Q: What does transition-state theory on r2SCAN+rVV10 give for bis(cyclopentadienyl)dihydridomolybdenum adsorbed on a full inhibitor layer of aniline (bound by aniline → C6H6N* + ½ H2; 4.5 per nm²) on clean TiN(100) (1.78 nm² cell) (remark: not checked against measurements; its electronic state is in doubt; with estimated vibrations)?
A: The Arrhenius activation energy of molecular desorption (250 °C) is 0.43 eV, the log10 of the prefactor of molecular desorption in s⁻¹ (250 °C) is 17.0, the log10 of the rate constant of molecular desorption in s⁻¹ (150 °C) is 11.9 and the log10 of the rate constant of molecular desorption in s⁻¹ (250 °C) is 12.9.

Q: What does r2SCAN+rVV10 with HSE06 band edges give for interstitial Mg in AlSb [F-43m] (in the growth that favours it most, with chemical potentials relative to the elements of -0.5 eV for Mg) (remark: a lower state may be missing; the guest may have taken a host atom's site; not checked against measurements)?
A: The formation energy with Fermi level at valence band top (charge 0) is 2.04 eV.

Task: estimate the optB88-vdW//rev-vdW-DF2 result for WOF3 [P212121] (remark: not checked against measurements; open d shells are described poorly without a U).
Answer: harmonic free energy of formation at 200 °C (from solid W and O2 gas at 1 bar and F2 gas at 1 bar) -2.290 eV/atom, harmonic free energy of formation at 300 °C (from solid W and O2 gas at 1 bar and F2 gas at 1 bar) -2.225 eV/atom and harmonic free energy of formation at 400 °C (from solid W and O2 gas at 1 bar and F2 gas at 1 bar) -2.161 eV/atom

Task: estimate the DFT (PBEsol) result for the band of the O-C stretch of CH3 bonded to O (mixed with the skeletal bend at Si bonded to C and three O; Si-O stretch of O bonded to C and Si; the higher in wavenumber of 2 such; one mode per cell) at the reacting site after the step O-H* + SiPh(OMe)3 → O-SiPh(OMe)2* + MeOH on amorphous SiO2 with 4.1 OH per nm² (1.5 nm² cell) (remark: not checked against measurements; one small patch, and a learned potential made the glass; the product may have lower forms).
Answer: infrared intensity (per cell, field normal to the surface) 26 km/mol

Task: estimate the transition-state theory on HSE06-D3(BJ)//r2SCAN+rVV10 with a ωB97M-V cluster correction result for the etch step (*N)2(*NH)SiF + HF(g) → (*N)(*NH)SiF2 + *NH (HF breaking the Si-N back bond (to *N)) on β-Si3N4(0001) (OH: 6.0 nm⁻², NH: 6.0 nm⁻²) (1.50 nm² cell) (remark: r2SCAN+rVV10 missed its lab check on barriers; the saddle may be that of another motion; the surface is metastable, as it has a lower form).
Answer: log10 of the rate of crossing the barrier in s⁻¹ (from the gas at 1 Torr, per free site, 25 °C) -12.8, log10 of the rate of crossing the barrier in s⁻¹ (from the gas at 1 Torr, per free site, 250 °C) -6.6, log10 of the rate of crossing the barrier in s⁻¹ (from the gas at 1 Torr, per free site, 600 °C) -3.2, log10 of the rate constant of crossing the barrier in s⁻¹ (from the adsorbed state, 25 °C) -10.2, log10 of the rate constant of crossing the barrier in s⁻¹ (from the adsorbed state, 250 °C) -0.9 and log10 of the rate constant of crossing the barrier in s⁻¹ (from the adsorbed state, 600 °C) 4.1

Task: estimate the r2SCAN+rVV10 result for the reaction CHO2* → H* + CO2 at a full inhibitor layer of HCOOH (bound by HCOOH → CHO2* + ½ H2; 7.6 per nm²) on bare ruthenium(0001) (1.57 nm² cell).
Answer: Bader charge of the reacting C atom at the transition state 1.44 e and Bader charge of the reacting H atom at the transition state -0.06 e

Q: What does one-shot HSE06 on r2SCAN+rVV10 orbitals and geometries give for a vacuum-separated ZrO2 (011) slab containing 8 cation planes and constructed from the non-centrosymmetric orthorhombic structure (space group Pca2_1) (polar axis c, with 3 H2O taken up on each face and 1 × (H⁺ taken off on the positive face and H⁺ added on the negative face) per 38 Å² cell) (remark: not checked against measurements; some molecules are loosely bound and turn easily; sensitive to the arrangement of H; the k-mesh can miss a band edge)?
A: The ionisation energy (polarization's positive face) is 7.25 eV, the ionisation energy (polarization's negative face) is 7.47 eV, the electron affinity (polarization's positive face) is 1.55 eV, the electron affinity (polarization's negative face) is 1.77 eV and the calculated band gap (counting any surface states) is 5.7 eV.

Q: What does harmonic transition-state theory on RPBE//rev-vdW-DF2 give for the reaction MoCp2* + O* → Mo(Cp)* + cyclo[CH(O)CHCHCHCH]* on Mo(321) (remark: the barrier may be far too high, as the path may not begin at the reactant's lowest pose; only an estimate, as no saddle converged)?
A: The log10 of the forward rate constant in s⁻¹ (200 °C, per site at unit coverages) is -15.9, the log10 of the forward rate constant in s⁻¹ (300 °C, per site at unit coverages) is -10.7, the log10 of the forward rate constant in s⁻¹ (400 °C, per site at unit coverages) is -7.0 and the log10 of the backward rate constant in s⁻¹ (300 °C, per site at unit coverages) is 2.2.

Q: What does RPBE on r2SCAN geometries give for Zr on Ta's site in amorphous TaN (mean over sites) (remark: not checked against measurements; a learned potential made the glass; sites were chosen for an easy hop of the host's atom)?
A: The binding energy to a neighbouring Ta vacancy (positive if they attract) is 0.13 eV and the activation energy of the vacancy hop relative to Ta's own (barrier difference less binding) is -0.50 eV.

Q: What does ωB97X-D3(BJ) give for gaseous AsClBr⁺ (singlet, cation of: bromochloroarsenic)?
A: The zero-point energy is 0.065 eV.

Q: What does RPBE on r2SCAN geometries give for slip along [0001] on the (11-20) plane of titanium diboride [P6/mmm] (between atomic planes 1.51 Å apart) (remark: not checked against measurements)?
A: The unstable stacking fault energy (also relaxed sideways) is 4221 mJ/m².

Q: What does rev-vdW-DF2 give for C2H5SH* on an otherwise adsorbate-free Ir(111) facet (coverage 0.98 per nm², intact) (remark: the same calculation in r2SCAN+rVV10 missed its lab check)?
A: The adsorption energy (negative if bound) is -1.48 eV.

Task: estimate the optB88-vdW//rev-vdW-DF2 result for the reaction MoOCl2* → MoOCl* + Cl* on Si-terminated tetragonal MoSi2(112) (remark: the same calculation in rev-vdW-DF2 missed its lab check).
Answer: activation barrier from the adsorbed reactant 0.10 eV

Task: estimate the HSE06 on r2SCAN geometries result for a Ga atom (bonded to 4 O; 2.81 Å from the defect) at an O vacancy holding two H (charge 0; as two H on metals; the missing O was bonded to 3 Ga; nearest metals Ga at 1.6 Å, Ga at 2.0 Å, Ga at 2.1 Å, Ga at 3.5 Å and Ga at 3.5 Å) in a-GaZnO (Ga:Zn = 5:1) (remark: such values missed their lab check; a learned potential made the glass).
Answer: quadrupole coupling C_Q of ⁷¹Ga 12.4 MHz

Task: estimate the r2SCAN-D4/SMD//B3LYP-D4 with 12 explicit outer waters result for the reaction [WO2(OH)2(H2O)2] + C3H4O4 ⇌ [WO2(C3H3O4)(OH)(H2O)] + 2 H2O in aqueous solution (ligand, in any protonation state: malonate) (remark: not checked against measurements, and ωB97M-V/SMD's mean absolute error on binding constants is 1.8 log units).
Answer: log10 of the equilibrium constant at 25 °C 0.1

Q: What does DFT (LDA) give for calcium-doped wurtzite ZnO (33.3% of cation sites) (stress-free, one quasi-random Zn32Ca16O48 cell, uniform polarization reversal through the layered hexagonal structure) (remark: not checked against measurements)?
A: The switching barrier is 54.5 meV per formula unit, the energy of the reversed state relative to the start, with the dopants left in place is -1.1 meV per formula unit and the spontaneous polarization (half the charge switched along c) is 67.5 μC/cm².

Task: estimate the HSE06-D3(BJ)//r2SCAN+rVV10 result for the reaction Pd(CO)* + 2 Cl* → Pd vacancy + PdCl2(CO)(g) at a top Pd atom (originally bonded to 4 Cl) on α-PdCl2(110) (1.55 nm² cell) (remark: not checked against measurements).
Answer: desorption energy of the etch product 3.91 eV

Task: estimate the DD-RSH-CAM result for Ti_{i} in monoclinic hafnium(IV) oxide (remark: a lower state may be missing; this method missed its lab check on levels).
Answer: zero phonon line (electron capture at charge +4) 4.04 eV, relaxation energy (electron capture at charge +4) 1.40 eV, mean phonon energy (electron capture at charge +4) 73 meV, lower bound on the Huang Rhys factor (electron capture at charge +4) 19.1, classical barrier to nonradiative capture (electron capture at charge +4) 1.24 eV and emission peak if radiative (electron capture at charge +4) 2.64 eV

Task: estimate the r2SCAN ΔSCF on r2SCAN+rVV10 geometries result for a surface O atom (bonded to H and 2 Al, and to Zr of the adsorbate; 0.1 Å above the adsorbate-free surface's top heavy atom) beside the adsorbed product of the step O-H* + O-ZrCl3* → (O)2ZrCl2* + HCl (earlier: ZrCl4 binds at O-H and loses Cl as HCl) on hydroxylated α-Al2O3(0001) termination with 15.3 μ-OH/nm² (coverage 0.73 per nm²) (remark: its lab check passed, but had no case like this; the product may have lower forms).
Answer: core-level O 1s binding energy (from the vacuum level of the adsorbate-free surface, calibrated to one measured line) 536.15 eV, core-level O 1s binding-energy shift (relative to the substrate's own line) 1.91 eV, initial-state part of the O 1s shift (relative to the substrate's own line) 1.48 eV and final-state (screening) part of the O 1s shift (relative to the substrate's own line) 0.43 eV

Q: What does ωB97M-V//ωB97X-D3(BJ) give for the gas-phase dissociation InH2F⁺ (rearranged) → InHF + H⁺ (remark: not checked against measurements)?
A: The dissociation energy at 0 K is 8.18 eV.

Task: estimate the r2SCAN+rVV10 result for wurtzite AlN with Sb on 16.7% of the cation sites (stress-free, one quasi-random Al40Sb8N48 cell, single domain) (remark: not checked against measurements).
Answer: elastic constant C11 315 GPa, elastic constant C12 113 GPa, elastic constant C13 97 GPa, elastic constant C33 330 GPa and elastic constant C44 92 GPa

Task: estimate the hybrid DFT (HSE06) result for a Si dangling bond (backed by three Si) with added H near the interface of HfO2 on Si(001) (0.6 Å into the Si from interface 1, the upper (001) face of Si against HfO2) (remark: one site in one model; a lower structure may be missing; this method missed its lab check).
Answer: binding energy (positive if bound) relative to a free H atom (charge 0 before and after) 3.29 eV, binding energy (positive if bound) relative to a free H atom (Fermi level at mid-gap of Si) 3.29 eV and binding energy (positive if bound) relative to a free H atom (Fermi level at the CBM of Si) 3.02 eV

Task: estimate the HSE06 on r2SCAN geometries result for an O atom (bonded to 1 In and 2 Ga; 3.28 Å from the defect) at interstitial H (charge +1; as a hydroxyl; nearest metals Ga at 2.4 Å, Ga at 2.5 Å, In at 2.7 Å, Ga at 2.8 Å and In at 3.5 Å) in amorphous InGaZnO4 of low density (5.53 g/cm³) (remark: such values missed their lab check; a learned potential made the glass; the sign means little, as η is near 1).
Answer: quadrupole coupling C_Q of ¹⁷O 3.79 MHz

Q: What does binary-encounter-Bethe (BEB) theory on Hartree-Fock orbitals with an ωB97M-V threshold give for gaseous BH(NMe2) (name: (dimethylamido)hydridoboron) (remark: not checked against measurements)?
A: The total electron-impact ionization cross section at 50 eV is 9.35 Å², the total electron-impact ionization cross section at 70 eV is 9.90 Å², the total electron-impact ionization cross section at 100 eV is 9.61 Å², the total electron-impact ionization cross section at 200 eV is 7.59 Å², the total electron-impact ionization cross section at 500 eV is 4.44 Å² and the total electron-impact ionization cross section at 1000 eV is 2.69 Å².